Simulation summary

rev-vdW-DF2 predicts that the reaction HfCp2N* → HfCpN* + (Cp)* on Hf/N-terminated HfN(100) (remark: this method puts whole depositions too far uphill; an adsorbate's ring lies on the surface, and has nearly left its metal) has a reaction energy with each species adsorbed separately of 0.08 eV.

RPBE//r2SCAN+rVV10 gives the reaction Mg-O-H* + AlMe3 → Mg-O-AlMe2* + CH4 (next cycle's ligand exchange; following O-H* + MgCp2 → O-Mg(C5H5)* + CpH and then O-Mg(C5H5)* + H2O → O-Mg(OH)* + CpH; the grafted Mg is bonded to two O and one OH of the surface) on α-cristobalite SiO2(101) with 4.9 single silanols per nm² (1.63 nm² cell) (remark: not checked against measurements; the reference surface relaxed to a lower form; the starting fragment isn't quite the equation's; the surface rearranged as it relaxed) a ΔE$_{rxn}$ (separated reactants → separated products) of -1.05 eV, a reaction energy from separated reactants to separated products at the most favorable site found of -0.95 eV, an energy change on going from infinitely separated reactants to surface-bound products, before any desorb of -0.94 eV and a desorption energy of the gas-phase product of -0.11 eV.

rev-vdW-DF2 predicts that the reaction CH3CCHCCH2* → CH2CCH* + CH3C* on Al/Cu-terminated θ-CuAl2(101) (remark: not checked against measurements) has a reaction energy with each species adsorbed separately of 0.76 eV.

HSE06-D3(BJ)//r2SCAN+rVV10 gives the etch step (*N)2(*NH)Si(NH2) + HF(g) + NH3(g) → (*N)(*NH)SiF(NH2) + *NH + NH3(g) (HF breaking the Si-N back bond (to *N), with NH3 as the proton's relay) on NH$_{2}$/NH-terminated β-Si$_{3}$N$_{4}$(0001) (6.0 and 6.0 nm⁻², respectively) (lateral cell area of 1.50 nm²) (remark: not checked against measurements) a ΔE$_{rxn}$ (separated reactants → separated products) of 0.71 eV, a reaction energy from the separated reactants to the separated products, at the best site found of -0.21 eV and an E(adsorbed products) − E(separated reactants) of 0.41 eV.

RPBE//r2SCAN+rVV10 predicts that the reaction CH2* → CH* + H* (decomposition of an adsorbed fragment; the group's H moves to a surface Ge atom that is three or more bonds from its site) bridging neighbouring atoms of two dimers in one row (Ge and Ge) on otherwise bare Si(001) 2×1 surface whose outermost layer is Ge (periodic cell with a 2.36 nm² cross section) (remark: not checked against measurements; the surface rearranged as it relaxed) has a reaction energy (to the product, at the best site found) of 0.28 eV.

optB88-vdW//rev-vdW-DF2 predicts that the reaction SiF2N(CH3)2* → N(CH3)2* + SiF2* on Ni/Si-terminated NiSi(010) (axes b < a < c) (remark: not checked against measurements) has a reaction energy with each species adsorbed separately of 0.14 eV.

r2SCAN+rVV10//rev-vdW-DF2 predicts that the bond-breaking step CH$_{3}$CH$_{2}$I* → CH$_{3}$CHI* + H* on bromine-precovered molybdenum (110), 5.3 Br nm⁻² (simulation cell of 1.12 nm² in the surface plane) (remark: not checked against measurements; an adsorbed state may be short-lived) has a reaction energy with each species adsorbed separately of 2.25 eV.

optB88-vdW//rev-vdW-DF2 gives H transfer to the surface, AlH$_{2}$(N(CH$_{3}$)$_{3}$)* → AlH(N(CH$_{3}$)$_{3}$)* + H*, on Al-terminated NiAl(100) (remark: this method puts whole depositions too far uphill) a reaction energy with each species adsorbed separately of -0.20 eV.

optB88-vdW//rev-vdW-DF2 gives Cl atom transfer from adsorbed SiCl$_{2}$OH to the Si-terminated Mo$_{5}$Si$_{3}$(110) surface, leaving SiClOH* (remark: not checked against measurements) a reaction energy with each species adsorbed separately of -0.46 eV.

optB88-vdW//rev-vdW-DF2 gives the surface step CH$_{2}$CH(O)CCH* + O* → CHCCH(CH)O* + OH* on the (100) face of rhodium (remark: not checked against measurements) a reaction energy with each species adsorbed separately of -0.01 eV.

HSE06-D3(BJ)//r2SCAN+rVV10 with a CCSD(T) cluster correction predicts that the reaction O-H* + O-SiH(NMe2)2* → (O)2SiH(NMe2)* + HNMe2 (later ligand exchange; following O-H* + SiH(NMe2)3 → O-SiH(NMe2)2* + HNMe2; the grafted Si is bonded to one O of the surface) on Si(100)-(2×1) fully terminated by H–Si–Si–OH dimers, all oriented the same way along the row (periodic cell with a 1.18 nm² cross section) (remark: not checked against measurements; may be largely strain) has a reaction energy ΔE with the products at infinite separation of 0.30 eV, a ΔE to the adsorbed products (before desorption) of -0.03 eV and a desorption energy of the gas-phase product of 0.33 eV.

r2SCAN+rVV10 predicts that the reaction Zn-O + CH3OH → Zn-OCH3 + H-O of one molecule with one Zn-O bond in amorphous InGaZnO4 (at one 1.99 Å bond picked as typical, with the attacked Zn bonded to 5 O, and the leaving O to 3 Zn and 1 Ga at angles of 101°, 105° and 132° to the bond) (remark: this method missed its lab check on reaction energies; a learned potential made the glass; other bonds change too; the search is unsure in glasses with a metal) has an energy of reaction from the separated gas molecule and glass, negative when energetically favored of 2.40 eV.

RPBE//r2SCAN+rVV10 gives the ligand transfer O* + NbCl5 → O-NbCl4* + Cl*, which hands Cl to a top In atom (originally bonded to 5 O) on bare bixbyite In2O3(111) (1.78 nm² cell) (remark: not checked against measurements; a halogen has also taken the site of a surface O) a reaction energy from the separated reactants to the product, at the best site found of -1.81 eV.

RPBE//rev-vdW-DF2 gives CH$_{2}$C(OH)CHCO(a) → CH$_{2}$C(O)CHCO(a) + H(a) on the Pt(111) facet (remark: not checked against measurements) a reaction energy with each species adsorbed separately of 0.30 eV.

RPBE//r2SCAN+rVV10 gives the reaction O-H* + Si2Cl6 → O-Si(SiCl3)Cl2* + HCl (first ligand exchange; SiCl3 = trichlorosilyl) on OH-covered a-HfO$_{2}$ with 6.7 OH sites per nm² (periodic cell with a 1.19 nm² cross section) (remark: not checked against measurements; one patch of a glass that a learned potential made; other bonds change too) a ΔE$_{rxn}$ (separated reactants → separated products) of -0.02 eV, an energy change on going from infinitely separated reactants to surface-bound products, before any desorb of 0.37 eV and a desorption energy of the gas-phase product of -0.39 eV.

rev-vdW-DF2//r2SCAN+rVV10 predicts that the reaction H* + H* → H2(g) (recombinative desorption) at two top atoms that face each other across a trough (Ge-H and Ge-H) on Ge(110) surface with H termination (1.36 nm² slab cell) (remark: not checked against measurements) has a reaction energy ΔE$_{r}$ to the isolated products of 1.40 eV, a ΔE(ads. products), pre-desorption reaction energy of 1.37 eV and a desorption energy of the gaseous product of 0.03 eV.

optB88-vdW//rev-vdW-DF2 gives the reaction MoF4* → MoF3* + F* on Si-terminated Mo3Si(110) precovered with 17.7 Si per nm² (1.35 nm² cell) (remark: this method puts whole depositions too far uphill; the surface itself rearranges; an adsorbed state may be short-lived; the search may have missed a lower arrangement of the layer) a reaction energy with each species adsorbed separately of -1.27 eV.

optB88-vdW//rev-vdW-DF2 predicts that the reaction Ru(acac)* → Ru(CH3C(O)CHC(CH2)O)* + H* on Al/Ru-terminated RuAl(110) (acac: acetylacetonate) (remark: this method puts whole depositions too far uphill) has a reaction energy with each species adsorbed separately of -0.34 eV.

rev-vdW-DF2 gives the reaction CO* → C* + O* on Si-terminated HfSi(210) (axes b < c < a) (remark: not checked against measurements; the surface itself rearranges) a reaction energy with each species adsorbed separately of -1.02 eV.

RPBE//rev-vdW-DF2 gives the reaction Ti(N(CH3)2)2(NH)Cl* → Ti(N(CH3)2)2(HCl)N* on N/Ti-terminated TiN(100) (remark: this method puts whole depositions too far uphill) a reaction energy with each species adsorbed separately of 2.24 eV.

ωB97M-V//r2SCAN+rVV10 predicts that the ligand transfer F* + BF2Cl → Cl* + BF3, which hands Cl to a top Li atom (originally bonded to 5 F) on LiF(100) (1.18 nm² cell) (remark: not checked against measurements; the product has a lower form) has a ΔE$_{rxn}$ (separated reactants → separated products) of 1.28 eV and a product desorption energy of 0.93 eV.

rev-vdW-DF2 gives cyclo[CH(O)CHCHCHCHCH]* → cyclo[CCHCHCH(O)CHCH]* + H* on Ir(100) (remark: not checked against measurements) a reaction energy with each species adsorbed separately of -0.06 eV.

RPBE//rev-vdW-DF2 predicts that the surface reaction SiBrI$_{2}$_ads → SiI$_{2}$_ads + Br_ads on tetragonal MoSi$_{2}$(110) terminated by both Mo and Si atoms (remark: not checked against measurements) has a reaction energy with each species adsorbed separately of 0.06 eV.

RPBE//rev-vdW-DF2 predicts that the reaction Ta(CH3O)(NH2)* → Ta(CH3O)* + NH2* on N-terminated ε-TaN(10-11) (remark: this method puts whole depositions too far uphill) has a reaction energy with each species adsorbed separately of -0.13 eV.

rev-vdW-DF2 gives scission of surface-bound CH$_{2}$OH into surface-bound CH$_{2}$ and OH on the Co/Si termination of CoSi$_{2}$(110) (remark: not checked against measurements) a reaction energy with each species adsorbed separately of -1.44 eV.

optB88-vdW//rev-vdW-DF2 gives the reaction Si2H6* + Br* → SiH3SiH2* + HBr* on Si/Ti-terminated C54-TiSi2(131) (axes a < b < c) (remark: not checked against measurements; an adsorbate has partly split) a reaction energy with each species adsorbed separately of 1.25 eV.

rev-vdW-DF2 predicts that the reaction cyclo[CH2CH2CH2CHCHCH]* → chd* + H* on Si/Ti-terminated Ti5Si3(0001) (chd: 1,3-cyclohexadiene) (remark: not checked against measurements; the program warned about an electronic state) has a reaction energy with each species adsorbed separately of -1.15 eV.

rev-vdW-DF2//r2SCAN+rVV10 predicts that the ligand transfer F* + AlCl(CH3)2 → Cl* + AlF(CH3)2, which hands Cl to the added Zn atom (originally bonded to 5 F) on ZnF2(110) with one added ZnF2 unit (1.65 nm² cell) (remark: not checked against measurements; the product has a lower form) has a ΔE$_{rxn}$ (separated reactants → separated products) of -0.46 eV and a product desorption energy of 1.82 eV.

optB88-vdW//rev-vdW-DF2 gives the reaction ScCl3* + Si* → ScCl2* + SiCl* on Sc/Si-terminated ScSi(010) (axes c < a < b) (remark: this method puts whole depositions too far uphill; a bond is so stretched that an adsorbate may be little more than its pieces) a reaction energy with each species adsorbed separately of 1.81 eV.

r2SCAN+rVV10//rev-vdW-DF2 predicts that the reaction W((CH3)3CN)2(N(CH3)2)2* → W((CH3)3CN)(N(CH3)2)2* + (CH3)3CN* on W(110) (remark: this method puts whole depositions too far uphill) has a reaction energy with each species adsorbed separately of -1.94 eV.

optB88-vdW//rev-vdW-DF2 predicts that the surface reaction CH$_{3}$C(CH)CH$_{2}$* → CH$_{3}$CCH$_{2}$* + CH* on η2 CuAl(001) (Al/Cu termination, b < c < a setting) (remark: not checked against measurements) has a reaction energy with each species adsorbed separately of 0.85 eV.

RPBE//r2SCAN+rVV10 gives the reaction In(CH3)2* → InCH3* + CH3* (decomposition of an adsorbed fragment; the group's CH3 moves to a surface Ga atom that is three or more bonds from its site, and its In atom bonds to a surface Ga atom that is three or more bonds from its site) at two bonded surface atoms (Ga-CH3 and P-In(CH3)2) on otherwise clean GaP(110) (1.25 nm² cell) (remark: not checked against measurements) a ΔE$_{rxn}$ of 0.28 eV and a ΔE to the best-site product found of -0.79 eV.